- PbGa2PaBr8 (P2/m): r2SCAN+rVV10 energy offset ΔE to the next same-spin valence band 0.80 eV, depth of the opposite-spin valence-band top below the VBM 0.78 eV
- RuAsTe (P21/c): r2SCAN magnitude of e²qQ/h at the As site 149 MHz, highest zero-field quadrupole resonance frequency of the As nuclei 81.8 MHz, principal component of the electric field gradient at the tellurium site 14.7 ×10²¹ V/m², Te quadrupolar asymmetry parameter η_Q 0.32
- aluminium oxyfluoride (P21/c, No. 14): r2SCAN + spin-orbit coupling valence-band spin splitting Δ_v 0.00 meV, valence-band spin-splitting coefficient α 0.00 eV Å, energy separation of the spin-split conduction bands 0.00 meV, CB spin-splitting coefficient α 0.00 eV Å
- ZnNi3B (P63/mmc, No. 194): r2SCAN imaginary part of the interband dielectric function at 3 eV 9.3, imaginary part of the interband dielectric function at 5 eV 7.8